DFT results

[PBEsol + Landauer transport] Mg-containing symmetric tilt CSL boundary Σ13 (510)[001] in fcc-Cu, solute in place of Cu, solute density per area 1.02 nm⁻² (remark: the same calculation in r2SCAN missed its lab check on pure metals' clean boundaries; may not be converged): change in specific resistance relative to the clean grain boundary = 0.005 fΩ m², RA = 0.116 fΩ m², ⟨R⟩, average electron reflection probability = 11.7 %, Landauer conductance divided by cross-sectional area = 1.001 ×10¹⁵ S/m²
[LAK + Landauer transport] Mg substituting for Al at the Σ5 (310)[001] symmetric tilt grain boundary in θ-CuAl2, 1.1 solute atoms/nm² (remark: the same calculation in r2SCAN missed its lab check on pure metals' clean boundaries; may include another fault beside the boundary; may not be converged): change in specific resistance relative to the clean grain boundary = 0.032 fΩ m², RA = 0.556 fΩ m², ⟨R⟩, average electron reflection probability = 33.6 %, Landauer conductance divided by cross-sectional area = 0.6039 ×10¹⁵ S/m²
[PBEsol+SOC + Landauer transport] Mg-decorated Σ5 (210)[001] symmetric tilt grain boundary in bcc W, solute in place of W, solute density per area 1.11 nm⁻² (remark: the same calculation in r2SCAN missed its lab check on pure metals' clean boundaries; may not be converged): change in specific resistance relative to the clean grain boundary = 0.11 fΩ m², RA = 1.70 fΩ m², ⟨R⟩, average electron reflection probability = 57.4 %, Landauer conductance divided by cross-sectional area = 0.3377 ×10¹⁵ S/m²
[r²SCAN + Landauer transport] W-decorated Σ3(111)/[11̄0] coherent twin GB in fcc-Ir, solute in place of Ir, solute density per area 3.12 nm⁻² (remark: this method missed its lab check on pure metals' clean boundaries; may not be converged): change in specific resistance relative to the clean grain boundary = 0.189 fΩ m², RA = 0.286 fΩ m², ⟨R⟩, average electron reflection probability = 35.1 %, Landauer conductance divided by cross-sectional area = 1.224 ×10¹⁵ S/m²